Computed values

GLLB-SC gives Ag2ZnSiS4 [Pc] (-1.5% uniaxial strain along [010]) a calculated lowest direct bandgap of 3.341 eV. When unstrained Ag2ZnSiS4 (Pc) is measured, the optical gap is 3.28 eV. GW (G0W0 from r2SCAN) gives Te2SeSO8 [Cm] (+1% uniaxial strain along [010]) a calculated lowest direct bandgap of 4.667 eV.